Simulation summary

| Compound | Symmetry | Functional | Energy of mixing ΔE$_{mix}$ (reference states: BaTiO$_3$ and BaSnO$_3$, both in space group P4mm) [meV atom⁻¹] |
|---|---|---|---|
| Ba$_2$TiSnO$_6$ | Fm$\bar{3}$m | RPA@r²SCAN | -7.374 |